CoNi₃Cu₂ (P4mm, No. 99) was studied in LDA+SOC, where its theoretical band gap equals 0.00 eV. CaZn₃Ge₂(110) (C2/m, No. 12) (7.8 Å thin film) was studied in HSE06, where its theoretical band gap equals 0.00 eV. Within HSE06, Sr₂PtH₆(110) (Cmce, No. 64) (5.1 Å thin film) is found to have a theoretical band gap of 3.43 eV. A thin (112̄0)-oriented layer of ordered W₀.₅Mo₀.₅Ge (~10 Å thick, outermost Ge replaced by As) was studied in PBEsol, where its theoretical band gap equals 0.00 eV.